First-principles data

Within r²SCAN, MnFe2 (space group Fd-3m) is found to have a bulk elastic modulus of 122 GPa.